With GGA-PBEsol, we obtain for InScZnO4 (No. 160) a stiffness matrix element C13 of 95.61 GPa, a stiffness matrix element C33 of 227.0 GPa, a stiffness matrix element C44 of 51.46 GPa, an isotropic Poisson ratio (VRH) of 0.347, a speed of sound (longitudinal, polycrystalline) of 6.457 km/s and a v_t (polycrystal) of 3.127 km/s. Calculations on ZnHgTe2 (No. 115) (on the lattice of CdHgTe2) with GGA-PBEsol yield an average nearest-neighbour interatomic distance of 2.785 Å and a Zn-site bond length averaged over the 4 nearest neighbours of 2.747 Å. Calculations on Ga2BAs3 (P3m1) (at 1.5 GPa) with r²SCAN yield an a of 3.787 Å, a c lattice constant of 9.374 Å, a mass density of 5.349 g/cc and an average nearest-neighbour interatomic distance of 2.252 Å. Calculations on Ge4S7Se (R3m) with GGA-PBEsol (remark: doubtful: it includes the strain energy of another functional's geometry) yield an enthalpy of formation of -0.3 eV atom⁻¹.